Task: estimate the DD-RSH-CAM result for an iodine dopant on a phosphorus site in InP.
Answer: distance from the I atom to its nearest neighbour, In (charge +2) 2.94 Å and displacement of the I atom from the lattice site (charge +2) 0.03 Å